Computed values

CuAu2Sn4 (space group C2/m) by DFT (r2SCAN) → number of electrons in occupied 3d states per Cu atom 9.7, normalized first moment of the occupied Cu 3d projected density of states about EF -3.25 eV, number of electrons in occupied 5d states per Au atom 9.6, normalized first moment of the occupied Au 5d projected density of states about EF -5.43 eV, number of electrons in occupied 5s states per Sn atom 1.7, normalized first moment of the occupied Sn 5s projected density of states about EF -7.11 eV
CoNi4Rh2Ir (space group P2/m) by DFT (r2SCAN) → single-crystal elastic constant C11 437 GPa, single-crystal elastic constant C12 163 GPa, single-crystal elastic constant C13 132 GPa, single-crystal elastic constant C22 437 GPa, single-crystal elastic constant C23 130 GPa, single-crystal elastic constant C33 436 GPa
MgV2O4 (space group P1) by r2SCAN+U → calculated minimum direct band gap 1.05 eV
PbCu4(SeO3)4Br2 (space group C2/c) by DFT (r2SCAN) → electron band mass 3.10 m₀
ScTi3 (space group Pmmn) by DFT (r2SCAN) → volume-specific absorption cross-section σ_abs/V of a small sphere in H₂O (400–700 nm) 13 μm²/μm³, volume-specific absorption cross-section σ_abs/V of a small sphere in H₂O (700–1350 nm) 4.1 μm²/μm³
MgZrSe3 (space group P2_1/m) by r2SCAN+rVV10 → energy above the convex hull 50 meV atom⁻¹, cohesive energy Ec 4.66 eV/atom, mass density 4.87 g/cm^3
Ba2Zn4InGe3 (space group P-4m2) by DFT (r2SCAN) → ⟨ε2^inter⟩ (800–2500 nm) 20
TiV2Ga (space group Ama2) by DFT (r2SCAN) → calculated E_gap 0.00 eV
CaAu6Sb2 (space group C2/m) by DFT (r2SCAN) → absorptive part of the interband relative permittivity at 3 eV 13, absorptive part of the interband relative permittivity at 5 eV 5.5
La3AgGa2 (space group P4/mmm) by DFT (r2SCAN) → E_f -0.50 eV/atom
NbCrIr6 (space group P-6m2) by DFT (r2SCAN) → dNN(Cr–Ir) 2.69 Å, first-neighbor distance r(Ir–Ir) 2.69 Å, dNN(Nb–Ir) 2.73 Å
Na2MnU2(C2O4)6·4H2O (space group P-1) by r2SCAN+U shifted to the HSE06 gap → long-wavelength refractive index 1.67, ε∞ 2.78, n(589 nm) 1.69, Δn(λ → ∞) 0.074, birefringence (λ = 589 nm) 0.085, νd 33
YbGa2 (space group P63/mmc) by DFT (r2SCAN) → number of electrons in occupied 4p states per Ga atom 2.0, normalized first moment of the occupied Ga 4p projected density of states about EF -3.08 eV
V2Rh3Ir3 (space group Amm2) by DFT (r2SCAN) → number of electrons in occupied 3d states per V atom 3.8, normalized first moment of the occupied V 3d projected density of states about EF -2.35 eV, number of electrons in occupied 4d states per Rh atom 8.2, normalized first moment of the occupied Rh 4d projected density of states about EF -3.31 eV, number of electrons in occupied 5d states per Ir atom 7.8, normalized first moment of the occupied Ir 5d projected density of states about EF -3.75 eV
HfTaNb14 (space group Cmmm) by DFT (r2SCAN) → zz component of the Hf electric-field-gradient tensor in its principal axis system 1.09 ×10²¹ V/m², quadrupole asymmetry parameter for hafnium 0.83, unsigned quadrupole coupling constant (QCC) of Hf 88.6 MHz, highest ν_NQR(Hf) 17.6 MHz
Ac2MgSnO6 (space group P2_1/c) by DFT (r2SCAN) → number of electrons in occupied 6d states per Ac atom 1.1, occupied Ac 6d band centre relative to the VBM -2.16 eV, number of electrons in occupied 5f states per Ac atom 0.4, occupied Ac 5f band centre relative to the VBM -1.85 eV, number of electrons in occupied 5s states per Sn atom 0.5, occupied Sn 5s band centre relative to the VBM -6.05 eV
ScTiCoIr (space group F-43m) by DFT (r2SCAN) → site-resolved magnetic moment (Sc) -0.12 Bohr magnetons, site-resolved magnetic moment (Ti) -0.22 Bohr magnetons, site-resolved magnetic moment (Co) 1.54 Bohr magnetons, site-resolved magnetic moment (Ir) 0.17 Bohr magnetons
EuPd2Al3 (space group P6/mmm) by DFT (r2SCAN) → volume-specific absorption cross-section σ_abs/V of a small sphere in H₂O (400–700 nm) 27 μm²/μm³, volume-specific absorption cross-section σ_abs/V of a small sphere in H₂O (700–1350 nm) 4.5 μm²/μm³
Li3MnBr6 (space group P21/c) by r2SCAN+U+rVV10 → absolute difference between majority- and minority-spin VBM energies 0.15 eV, opposite-spin conduction band edge above the CBM 2.77 eV
NaAg2AcCl6 (space group R3) by r2SCAN+rVV10 → energy above the convex hull 87 meV atom⁻¹, cohesive energy Ec 3.71 eV/atom, mass density 4.23 g/cm^3, SOC-corrected formation energy -1.793 eV/atom
K3Tl3CdI8 (space group R-3m) by r2SCAN+rVV10 → average Bader volume of K 22.8 Å3, average Bader volume of Tl 34.2 Å3, average Bader volume of Cd 19.3 Å3, average Bader volume of I 53.1 Å3
BaMnIrP2 (space group I-4m2) by DFT (r2SCAN) → number of electrons in occupied 5p states per Ba atom 6.0, normalized first moment of the occupied Ba 5p projected density of states about EF -13.92 eV, number of electrons in occupied 3d states per Mn atom 5.8, normalized first moment of the occupied Mn 3d projected density of states about EF -2.50 eV, number of electrons in occupied 5d states per Ir atom 8.1, normalized first moment of the occupied Ir 5d projected density of states about EF -3.71 eV
zirconium oxydifluoride (ZrOF2) (space group Pca2_1) by r2SCAN+rVV10 → in-plane electron mass 2.9 m₀, electron density-of-states effective mass 11 m₀, effective conduction band density of states (300 K) 8.8e+20 cm^-3, ΔE to next CB 0.00 eV, hole effective mass mh* 2.7 m₀, in-plane mh* 1.8 m₀
Y3Rh4P4 (space group Immm) by DFT (r2SCAN) → volume per atom 16.4 Å³ per atom